GGA-PBEsol predicts that a neutral O interstitial in La2Ti2O7 (Cmc21) (44-atom cell) has a largest shift of a host atom of 0.815 Å. GGA-PBEsol predicts that neutral interstitial oxygen in wurtzite AlAs (P6₃mc) (36-atom supercell) has a largest shift of a host atom of 0.727 Å.